DFT results

At the r2SCAN ΔSCF level, an O atom (neighbours Ga at 1.85 Å (which has 4 O), Ga at 2.01 Å (5 O), In at 2.04 Å (6 O)) in amorphous 1:4:1 indium-gallium-zinc oxide (defect-free, quenched sample 7) (remark: not checked against measurements; a learned potential made the glass) shows a core-level O 1s binding-energy shift (relative to its element's mean in the defect-free film) of -0.34 eV.
According to HSE06 ΔSCF on r2SCAN+rVV10 geometries, an O atom (bonded to O and Si of the surface) of adsorbed atomic O on F-terminated amorphous SiO2 (4.1 F nm⁻²) (coverage 0.69 per nm²) (remark: not checked against measurements; one small patch, and a learned potential made the glass; the surface is metastable, as it has a lower form; a bond of the surface opens; less sure, as electrons probably drifted into a level that the hole pulls down) has a core-level O 1s binding-energy shift (relative to O bonded to 2 H in gaseous H2O) of -0.05 eV.
According to PBEsol ΔSCF on HSE06 geometries, an O atom (bonded to 3 Al at 1.76 to 1.99 Å; 2.4 Å from the defect's centre; 5.1 Å into the amorphous Al2O3 from the interface) at an O vacancy (charge 0; 6.7 Å into the amorphous Al2O3 from the interface) in a stack of Al2O3 on Si(001) (remark: atoms' shifts narrowly missed their lab check; one small model of the interface; includes a wider rearrangement of the stack) has a core-level O 1s binding-energy shift (relative to the same atom without the defect) of 0.02 eV, an initial-state part of the O 1s shift (relative to the same atom without the defect) of 0.08 eV and a final-state (screening) part of the O 1s shift (relative to the same atom without the defect) of -0.06 eV.
At the HSE06 ΔSCF on r2SCAN geometries level, Ir_Ge in rutile GeO2 (charge -1, atom: O with 2 Ge at 1.84 to 1.85 Å and 1 Ir at 2.01 Å, 2.0 Å from the defect) (remark: such values missed their lab check) shows a core-level O 1s binding-energy shift (relative to the perfect crystal) of -0.69 eV.
At the HSE06 ΔSCF on r2SCAN geometries level, the O atom (of those within 4 Å) whose 1s level changes most at an O vacancy (charge +2) in amorphous 2:1:1 indium-gallium-zinc oxide (remark: not checked against measurements; a learned potential made the glass; without the cell's charged background, about 0.2 eV higher per unit of positive charge; some sites aren't minima in HSE06; some sites include a lasting rearrangement of the glass) shows a core-level O 1s binding-energy shift (relative to its element's mean in the defect-free film, mean over the 3 sites where it's bonded to 3 In and 1 Ga) of 0.48 eV and a core-level O 1s binding-energy shift (relative to its element's mean in the defect-free film, mean over the 6 sites where it's bonded to 1 In, 1 Ga and 1 Zn) of 0.34 eV.
According to HSE06 ΔSCF on r2SCAN geometries, an O atom (neighbours Zn at 1.91 Å (which has 4 O), Zn at 1.97 Å (4 O), In at 2.20 Å (4 O), In at 2.33 Å (4 O); 2.63 Å from the defect) at an O vacancy with one H 2.5 Å away (charge -1; as H on metal; the missing O was bonded to 3 In and 1 Zn; the metals nearest to the vacant site are In at 1.6 Å, In at 1.8 Å, Zn at 2.7 Å, In at 2.7 Å and In at 3.3 Å) in amorphous 5:1:3 indium-gallium-zinc oxide (remark: not checked against measurements; a learned potential made the glass; metals trap two of the electrons, and in HSE06 such forms are almost never as stable as charge +1; without the cell's charged background, about 0.2 eV higher per unit of positive charge) has a core-level O 1s binding-energy shift (relative to its element's mean in the defect-free film) of -0.60 eV.
According to HSE06 ΔSCF on r2SCAN geometries, an O atom (of a hydroxyl; neighbours Zn at 1.96 Å (which has 4 O), Zn at 2.00 Å (4 O), Zn at 2.21 Å (4 O); H at 0.979 Å; 0.98 Å from the defect) at interstitial H (charge +1; as a hydroxyl; nearest metals Zn at 2.4 Å, Zn at 2.4 Å, Zn at 2.6 Å, Ga at 2.8 Å and Zn at 2.8 Å) in amorphous 1:3:6 indium-gallium-zinc oxide (remark: a learned potential made the glass; includes a lasting rearrangement of the glass; without the cell's charged background, about 0.2 eV higher per unit of positive charge) has a core-level O 1s binding-energy shift (relative to its element's mean in the defect-free film) of 1.86 eV.
At the PBEsol ΔSCF on HSE06 geometries level, an O atom (bonded to 2 Si at 1.61 to 1.62 Å with an angle of 132°; 2.2 Å from the defect's centre; 5.7 Å into the amorphous SiO2 from the other interface) at an O vacancy (charge 0; 5.8 Å into the amorphous SiO2 from the interface) in a stack of layer of (100)-oriented o-Hf0.5Zr0.5O2 with an amorphous SiO2 underlayer (remark: atoms' shifts narrowly missed their lab check; one small model of the interface; the alloy is an ordered stand-in; includes this model's interface dipole) shows a core-level O 1s binding-energy shift (relative to the mean line inside the orthorhombic Hf0.5Zr0.5O2 without the defect) of 1.60 eV, an initial-state part of the O 1s shift (relative to the mean line inside the orthorhombic Hf0.5Zr0.5O2 without the defect) of 0.07 eV and a final-state (screening) part of the O 1s shift (relative to the mean line inside the orthorhombic Hf0.5Zr0.5O2 without the defect) of 1.53 eV.
At the r2SCAN ΔSCF on HSE06 geometries level, an added O atom (bonded to 2 Si at 1.59 to 1.73 Å with an angle of 134°; 1.1 Å into the amorphous SiO2 from the Si0.75Ge0.25/SiO2 interface at the channel's upper face) at a Si dangling bond (backed by one Ge, one O and one Si) with added O (charge -1; 0.3 Å into the amorphous SiO2 from the Si0.75Ge0.25/SiO2 interface at the channel's upper face) in a stack of HfO2/SiO2 on strained Si0.75Ge0.25(001) with the in-plane lattice constant of Si (remark: atoms' shifts narrowly missed their lab check; one small model of the interface; the alloy is an ordered stand-in) shows a core-level O 1s binding-energy shift (relative to the mean line inside the amorphous SiO2 on the channel's upper face without the defect) of -1.99 eV.
According to HSE06 ΔSCF, an O atom (bonded to 1 Al at 1.86 Å and 2 Ge at 1.91 to 1.93 Å; 4.2 Å from the defect's centre; 0.6 Å into the amorphous Al2O3 from the interface) at a Ge dangling bond (backed by three Ge) with N in place of the Ge (charge -2; 1.2 Å into the Ge from the interface) in a stack of Ge(001) with an overlayer of Al2O3 (remark: atoms' shifts narrowly missed their lab check; one small model of the interface) has a core-level O 1s binding-energy shift (relative to the mean line inside the amorphous Al2O3 without the defect) of 0.19 eV.
According to r2SCAN ΔSCF, an O atom (of a hydroxyl; neighbours In at 2.15 Å (which has 3 O), In at 2.20 Å (6 O); H at 1.028 Å; 1.03 Å from the defect) at interstitial H (charge -1; as a hydroxyl; nearest metals In at 2.6 Å, In at 2.6 Å, In at 2.9 Å, In at 3.2 Å and In at 3.5 Å) in amorphous In-Ga oxide (In:Ga = 3:1) (remark: a learned potential made the glass; metals trap two of the electrons, and in HSE06 such forms are almost never as stable as charge +1; without the cell's charged background, about 0.2 eV higher per unit of positive charge) has a core-level O 1s binding-energy shift (relative to its element's mean in the defect-free film) of 0.57 eV.
At the r2SCAN ΔSCF level, an O atom (bonded to 3 Hf at 2.03 to 2.27 Å and 1 La at 2.28 Å; bonded to the added La; 3.4 Å into the amorphous HfO2 from the electrode's outer plane) at La on Hf's site (2.7 Å into the amorphous HfO2 from the electrode's outer plane) in a stack of amorphous HfO2 capacitor with Ti3AlC(001) electrodes (remark: atoms' shifts narrowly missed their lab check; one small model of the interface; the stack's own moments are left out) shows a core-level O 1s binding-energy shift (relative to the same atom without the defect) of -0.24 eV.
At the r2SCAN ΔSCF on r2SCAN+rVV10 geometries level, an O atom (bonded to Ru) of intact adsorbed RuO4 on bare GaAs(110) (coverage 0.74 per nm²) (remark: not checked against measurements; partly dissociated, with a bond stretched by over 18%; a bond of the surface opens; less sure, as electrons probably drifted into a level that the hole pulls down) shows a core-level O 1s binding-energy shift (relative to O bonded to Ru in gaseous RuO4) of -3.82 eV and a final-state (screening) part of the O 1s shift (relative to O bonded to Ru in gaseous RuO4) of -3.21 eV.
At the LAK ΔSCF on r2SCAN geometries level, an O atom (neighbours Zn at 1.95 Å (which has 4 O), Zn at 1.97 Å (4 O), Zn at 2.01 Å (4 O), Ga at 2.05 Å (3 O); 2.4 Å from the defect) at an O vacancy holding one H (charge -1; as H on metal; the missing O was bonded to 2 Ga and 1 Zn; nearest metals Ga at 1.4 Å, Ga at 1.6 Å, Zn at 1.7 Å, Zn at 3.2 Å and Zn at 3.3 Å) in non-crystalline Ga-Zn oxide of metal composition Ga:Zn = 1:5 (remark: not checked against measurements; a learned potential made the glass; it may ionize in a larger cell; metals trap two of the electrons, and in HSE06 such forms are almost never as stable as charge +1; without the cell's charged background, about 0.2 eV higher per unit of positive charge) shows a core-level O 1s binding-energy shift (relative to its element's mean in the defect-free film) of -0.37 eV.
According to HSE06 ΔSCF on r2SCAN geometries, an O atom (of a hydroxyl; neighbours Ga at 1.87 Å (which has 4 O), Ga at 1.99 Å (5 O); H at 0.969 Å; 0.97 Å from the defect) at interstitial H (charge +1; as a hydroxyl; nearest metals Ga at 2.4 Å, Ga at 2.5 Å, Ga at 2.6 Å, Ga at 3.0 Å and Ga at 3.4 Å) in non-crystalline In-Ga oxide of metal composition In:Ga = 1:5 (remark: a learned potential made the glass; without the cell's charged background, about 0.2 eV higher per unit of positive charge) has a core-level O 1s binding-energy shift (relative to its element's mean in the defect-free film) of 1.86 eV.
At the HSE06 ΔSCF on r2SCAN geometries level, Ni_Ti in antiferrodistortive SrTiO3 (charge 0, atom: O with 1 Ni at 1.91 Å, 1 Ti at 1.97 Å and 4 Sr at 2.67 to 2.77 Å, 1.9 Å from the defect) (remark: such values missed their lab check) shows a core-level O 1s binding-energy shift (relative to the same site in the perfect crystal) of -0.02 eV and a core-level O 1s binding-energy shift (relative to the mean over O's sites in the perfect crystal) of -0.03 eV.
At the PBEsol ΔSCF on r2SCAN geometries level, Si_In-Zn_In in bixbyite In2O3 (charge 0, on the In site with 6 O at 2.13 to 2.23 Å, atom: O with 1 Si at 1.65 Å and 2 In at 2.33 Å, 1.7 Å from the defect) (remark: such values missed their lab check) shows a core-level O 1s binding-energy shift (relative to the perfect crystal) of 0.07 eV.
According to r2SCAN ΔSCF, an O atom (neighbours Zn at 2.00 Å (which has 3 O), Zn at 2.04 Å (4 O), In at 2.12 Å (5 O), In at 2.17 Å (6 O); 2.07 Å from the defect) at an O vacancy holding one H (charge +1; as H on metal; the missing O was bonded to 3 In and 1 Zn; nearest metals In at 2.0 Å, In at 2.3 Å, Zn at 2.6 Å, In at 2.7 Å and In at 3.6 Å) in amorphous In-Zn oxide (In:Zn = 1:3) (remark: not checked against measurements; a learned potential made the glass; without the cell's charged background, about 0.2 eV higher per unit of positive charge) has a core-level O 1s binding-energy shift (relative to its element's mean in the defect-free film) of 0.21 eV.
According to HSE06 ΔSCF on r2SCAN geometries, La on Zr's site next to Y on Zr's site in HfZrO4 [Pc] (polar orthorhombic phase, Hf and Zr in alternate (001) planes, charge 0, atom: O with 1 O at 1.50 Å, 1 Zr at 2.20 Å, 1 Y at 2.32 Å and 1 Hf at 2.38 Å, 2.3 Å from the defect) (remark: such values missed their lab check) has a core-level O 1s binding-energy shift (relative to the same site in the perfect crystal) of 3.17 eV and a core-level O 1s binding-energy shift (relative to the mean over O's sites in the perfect crystal) of 2.94 eV.
According to PBEsol ΔSCF on HSE06 geometries, an O atom (bonded to 4 Al at 1.77 to 2.11 Å; 4.1 Å from the defect's centre; 4.5 Å into the amorphous Al2O3 from the interface) at an O vacancy (charge +2; 0.4 Å into the amorphous Al2O3 from the interface) in a stack of a-Al2O3/a-InGaZnO4 stack (remark: atoms' shifts narrowly missed their lab check; one small model of the interface; includes a wider rearrangement of the stack; an unsure alignment; atoms move off their sites) has a core-level O 1s binding-energy shift (relative to the mean line inside the amorphous Al2O3 without the defect) of 0.77 eV, an initial-state part of the O 1s shift (relative to the mean line inside the amorphous Al2O3 without the defect) of 0.82 eV and a final-state (screening) part of the O 1s shift (relative to the mean line inside the amorphous Al2O3 without the defect) of -0.05 eV.
According to HSE06 ΔSCF, an O atom (bonded to 1 Al at 1.80 Å and 3 Hf at 2.21 to 2.33 Å; 2.6 Å from the defect's centre; 1.5 Å into the amorphous HfO2 from the interface) at interstitial H (charge -1; 0.1 Å into the amorphous HfO2 from the interface) in a stack of amorphous HfO2 on amorphous Al2O3 (remark: atoms' shifts narrowly missed their lab check; one small model of the interface; includes a wider rearrangement of the stack) has a core-level O 1s binding-energy shift (relative to the same atom without the defect) of -0.16 eV.
At the HSE06 ΔSCF on r2SCAN geometries level, N_O-Zr_La in A-type La2O3 (charge -2, on the O site with 6 La at 2.73 Å, atom: O with 3 La at 2.40 to 2.56 Å and 1 Zr at 2.41 Å, 2.4 Å from the defect) (remark: such values missed their lab check) shows a core-level O 1s binding-energy shift (relative to the same site in the perfect crystal) of -0.51 eV and a core-level O 1s binding-energy shift (relative to the mean over O's sites in the perfect crystal) of -0.38 eV.
According to LAK ΔSCF on r2SCAN geometries, an O atom (neighbours In at 2.17 Å (which has 5 O), In at 2.18 Å (6 O), In at 2.18 Å (5 O), In at 2.29 Å (6 O)) in amorphous In-Ga oxide (In:Ga = 2:1) (defect-free, quenched sample 7) (remark: not checked against measurements; a learned potential made the glass) has a core-level O 1s binding-energy shift (relative to its element's mean in the defect-free film) of 0.24 eV.
According to HSE06 ΔSCF on r2SCAN geometries, an O atom (of a hydroxyl; neighbours Zn at 1.96 Å (which has 4 O), Zn at 2.00 Å (5 O), In at 2.20 Å (6 O); H at 0.993 Å; 0.99 Å from the defect) at two interstitial H from a split H2 (charge 0; as one H on metal and a hydroxyl; the metals nearest to either H are Zn at 1.6 Å, Zn at 2.4 Å, Zn at 2.4 Å, Zn at 2.5 Å and In at 2.6 Å) in non-crystalline In-Zn oxide of metal composition In:Zn = 1:2 (remark: a learned potential made the glass) has a core-level O 1s binding-energy shift (relative to its element's mean in the defect-free film) of 1.56 eV.